Simulation summary

crystal & system & functional & remark & ionization potential [eV] \\
\hline
AlSe & nanosheet, +0.75% uniaxial strain along the shortest lattice vector & r²SCAN & - & 5.30 \\
PbBi$_{2}$Te$_{4}$ & nanosheet & TPSS & - & 5.50 \\
ordered Sn$_{0.5}$Ge$_{0.5}$O & nanosheet, -1.2% uniaxial strain along the shortest lattice vector & GGA-PBE & - & 5.45 \\
SnBiInTe4 & sheet & TPSS & doubtful & 4.89 \\
HfZrSiGeTe$_{8}$ & nanosheet, at the lattice parameters of HfTiSiGeTe$_{8}$ & GGA-PBEsol & - & 4.50 \\
In6TeS5 & sheet, +0.75% uniaxial strain along a shortest lattice vector & HSE06@PBE & doubtful & 6.76 \\
ordered W$_{0.5}$Mo$_{0.5}$Se$_{2}$ & nanosheet, biaxial strain ε$_{∥}$ = +4.5% & GGA-PBE & - & 5.30 \\
GeSc2Te4 & sheet, +2.4% uniaxial strain along a shortest lattice vector & WC & - & 5.30 \\
WSeTe & nanosheet, biaxial strain ε$_{∥}$ = -2% & GGA-PBEsol & doubtful & 5.29 \\
Ge4 S1 Se1 Te2 & isolated sheet, in-plane strain: +3.2%, biaxial & rev-vdW-DF2 & - & 4.89 \\
BiSbTe$_{3}$ & nanosheet, biaxial strain ε$_{∥}$ = +3.2% & GGA-PBEsol & - & 5.34 \\
Zr$_{2}$PtS$_{3}$Se$_{3}$ & nanosheet & rVV10 & - & 5.70 \\